First-principles data

the Ta-V-Cu compound TaV3Cu2 (Pm) was studied in PBEsol, where its density of states within about 0.4 eV of the Fermi level equals 0.880 states/eV per atom.
Within PBEsol, SrAg3 (R-3m) is found to have an energy of formation of -0.2 eV per atom.